First-principles data

r2SCAN meta-GGA predicts that DyAsO4 (space group I41/amd) (at 300 K) has a lattice thermal conductivity of 11 W/(m K), an isotopically pure lattice thermal conductivity of 11 W/(m K), a lattice thermal conductivity in 100 nm grains of 6.8 W/(m K), a lattice thermal diffusivity of 4.7 mm²/s, an isochoric heat capacity of 2.34 MJ/(m³ K) and a heat capacity weighted anharmonic linewidth percent of frequency of 1.3.
r2SCAN meta-GGA gives ThOS (thorium oxide sulfide) (space group P4/nmm) a rms displacement along one axis at 298 K (Th) of 0.062 Å, a rms displacement along one axis at 298 K (O) of 0.074 Å and a rms displacement along one axis at 298 K (S) of 0.077 Å.
r2SCAN+rVV10 predicts that BiSb₃Se₆ (space group P2₁/m) has a theoretical least direct gap with spin-orbit coupling of 0.55 eV.
r2SCAN+rVV10 gives Bi₂S₂Se (space group R3̄m) a nearest neighbours (Bi–S) of 2.73 Å and a nearest neighbours (Bi–Se) of 3.07 Å.
r2SCAN with spin–orbit coupling gives LaAsTe (space group Pnma) (remark: The undoped crystal's own electrons and holes change the coefficient by 10 μV/K or more up to 10¹⁸ per cm³ at 300 K, up to 10¹⁹ at 600 K and up to 10²⁰ at 900 K, and the second set's often at heavier doping and lower temperature too. Those values hang on the gap, and on giving electrons and holes the same relaxation time. r2SCAN usually makes a gap too narrow. HSE06 gives these bands a gap of 0.39 eV) a undoped Seebeck coefficient with scattering by density of states (300 K) of -305 μV/K, a undoped Seebeck coefficient with scattering by density of states (600 K) of -155 μV/K and a undoped Seebeck coefficient with scattering by density of states (900 K) of -89 μV/K.
r2SCAN meta-GGA gives P 2p core-level photoemission in FeNiP (space group P6̄2m) (reference: CoP, in space group 62) a binding energy from the Fermi level of 129.52 eV, a binding energy shift of 0.02 eV, an initial state part of the shift of -0.14 eV and a screening part of the shift of 0.16 eV.
r2SCAN meta-GGA predicts that B₂CaGeO₆ (space group R3̄) (at 300 K) has a frequency below which heat is carried in 100 nm grains (50%) of 118 cm-1 and a frequency below which heat is carried in 100 nm grains (90%) of 255 cm-1.
r2SCAN meta-GGA predicts that olivine-type GeNaO₄Tb has an electron Frohlich coupling of 2.07, an electron polaron binding of 132 meV, an electron polaron mass of 0.66 m_e, a hole Frohlich coupling of 6.27 and a mean longitudinal polar phonon of 62 meV.
r2SCAN meta-GGA predicts that MgZn7O8 (space group P3m1) has a mean longitudinal polar phonon of 71 meV.
r2SCAN meta-GGA gives B₂O₆TiZn (space group P2₁/c) a rms displacement along one axis at 298 K (Zn) of 0.089 Å, a rms displacement along one axis at 298 K (Ti) of 0.064 Å, a rms displacement along one axis at 298 K (B) of 0.070 Å and a rms displacement along one axis at 298 K (O) of 0.076 Å.
r2SCAN with spin–orbit coupling gives Cd₂SeTe (space group R3m) (remark: The undoped crystal's own electrons and holes change the coefficient by 10 μV/K or more up to 10¹⁸ per cm³ at 600 K and up to 10¹⁹ at 900 K, and the second set's often at heavier doping and lower temperature too. Those values, of which some even have their sign reversed, hang on the gap, and on giving electrons and holes the same relaxation time. r2SCAN usually makes a gap too narrow. HSE06 gives these bands a gap of 0.77 eV) a undoped conductivity over relaxation time (300 K) of 0.00024 ×10¹⁸ per Ω m s, a undoped conductivity over relaxation time (600 K) of 0.041 ×10¹⁸ per Ω m s and a undoped conductivity over relaxation time (900 K) of 0.29 ×10¹⁸ per Ω m s.
r2SCAN meta-GGA gives Hf2FeNiBi2 (space group I-42d) (at 600 K) a frequency below which heat is carried in 100 nm grains (50%) of 81 cm-1 and a frequency below which heat is carried in 100 nm grains (90%) of 129 cm-1.
r2SCAN meta-GGA gives BrCLaN₂ (space group P2₁/m) (at 300 K) a frequency below which heat is carried (50%) of 65 cm-1 and a frequency below which heat is carried (90%) of 141 cm-1.
HSE06 with spin–orbit coupling predicts that negative charge carriers (e⁻) in BaY₂O₄ (barium yttrium oxide) (space group Pnma) has a highest power factor over relaxation time (300 K) of 4.0 ×10¹⁰ W/(m K² s), a highest power factor over relaxation time (600 K) of 11 ×10¹⁰ W/(m K² s) and a highest power factor over relaxation time (900 K) of 20 ×10¹⁰ W/(m K² s).
HSE06 hybrid DFT predicts that Cd4TeSe2S (space group I-42m) has an electronic permittivity of 6.16, a refractive index of 2.48, a birefringence of 0.009, a reflectance below the gap of 0.181 and an electronic polarisability of 34.9 Å³ per formula unit.
r2SCAN+U and HSE06 predicts that B₇Fe₃O₁₄ (space group Cc) (remark: signs depend on the cell's orientation) has a piezoelectric strain coefficient (d11) of -0.9 pC/N, a piezoelectric strain coefficient (d12) of 0.6 pC/N, a piezoelectric strain coefficient (d13) of -0.3 pC/N, a piezoelectric strain coefficient (d15) of 0.2 pC/N, a piezoelectric strain coefficient (d24) of -0.1 pC/N and a piezoelectric strain coefficient (d26) of 1.2 pC/N.